Simulation summary

With r2SCAN+rVV10, we obtain for AlN(10-10) with one OH on each top Al and one H on each top N, after 1.1 OH per nm² are replaced by Br (cell area 0.93 nm²) (remark: from a provisional projection; the starting surface has a lower form) a mean ICOHP of the intact Al–N back bonds before modification, for surface Al bonded to 1 Br of the added atoms of -5.43 eV and an avg. ICOHP (Al–N back bonds, intact), after modification, surface Al bound to 1 added Br of -5.47 eV.

Calculations on Ti-doped polar orthorhombic ZrO2 (Pca2₁) with Ti on 12.5% of cation sites ((111) film, εxx = εyy = 0%, single SQS cell (Zr28Ti4O64), lowest unconstrained switching pathway found, 32 f.u. switched) with r2SCAN+rVV10 (remark: not checked against measurements) yield a polarisation switching barrier of 17.7 meV per formula unit.